Sr2LaSi4 (space group Immm) was studied in DFT-r2SCAN, where its phonon-limited resistivity at 300 K along the most conductive direction (r2SCAN, with any spin-orbit correction) equals 41.94 μΩ·cm. Within the bands' velocities (r2SCAN, with PBEsol's spin-orbit correction), ScNiIrSi3 (space group I4/mmm) is found to have a ħω_p (r2SCAN, incl. any SOC correction) of 3.54 eV. Within DFT-HSE06, Cr3AlMn2S8 (space group R-3m) is found to have a computed minimum vertical gap between the valence and conduction bands of 2.48 eV. Within DFT-r2SCAN, AlGaSb2 (space group R3m) is found to have an electron density-of-states effective mass of 0.07 m0, a hole density-of-states effective mass of 1.12 m0, a smallest splitting between the lowest and next conduction bands near the conduction band minimum of 1.08 eV, a minimum directional electron effective mass of 0.06 m0, an effective electron mass mn* in the direction of largest mass of 0.11 m0 and an energy separation between the CBM and the opposite-spin conduction band edge of 0.00 eV. Within Boltzmann equation in the hybrid HSE06, β-Ga2Se3 (temperature: 300) is found to have an average lattice thermal conductivity at 300 K from the Boltzmann transport equation (HSE06) of 5.16 W m-1 K-1, a LTC in the most thermally resistive direction at 300 K from the phonon Boltzmann equation at the HSE06 level of 4.37 W m-1 K-1, a ratio of largest to smallest principal lattice thermal conductivity at 300 K from the phonon Boltzmann equation at the HSE06 level of 1.45, a mode-averaged relative phonon linewidth ⟨Γ/ω⟩ (HSE06 + BTE, 300 K) of 1.00 % and a fractional contribution of the wave-like channel to κph at T = 300 K (BTE, HSE06 force constants) of 2.00 %. As measured, Ga2Se3 (α, F-43m) has a thermal conductivity of 0.51 W/(m K) (300 K). The (0 0 1) surface of MnCaO3 (space group Pnma) was studied in r2SCAN+U, where its surface formation energy equals 1.40 J/m2. Sn2LaCa (space group Amm2) was studied in the bands' velocities (r2SCAN, with PBEsol's spin-orbit correction), where its intraband plasma energy at the r2SCAN level equals 2.41 eV. Ni3Co2Th (space group Cmmm) was studied in DFT-r2SCAN, where its highest magnetic moment on any atom equals 1.69 μB, its spontaneous magnetization equals 0.48 T, its magnitude of the spin polarization at the Fermi level equals 59 % and its ferromagnetic stabilization energy relative to the lowest competing magnetic order equals 17 meV per magnetic atom. The (3 0 -1) surface of Ag5Mg2Li5 (space group C2/m) was studied in DFT-r2SCAN, where its WF equals 3.41 eV. V3RbO8 (space group P2_1/m) was studied in DFT-r2SCAN, where its ρ_calc equals 3.66 g/cm3, its energy relative to the most stable decomposition products equals -9 meV atom⁻¹ and its cohesive energy equals 5.65 eV atom⁻¹. Within r2SCAN+rVV10, Sr2SeS (space group R-3m) is found to have a modulus of elasticity in shear of 33 GPa and a Young's modulus of 82 GPa. Within r2SCAN+rVV10, with independent particles, shandite-type Sn2Ni3S2 (space group R-3m) (gap: HSE06, wavelength: 248, period: 100, width: 30, height: 225) is found to have an index of refraction of the film at 248 nm of 2.18 and an imaginary part of the film's refractive index at 248 nm of 1.83.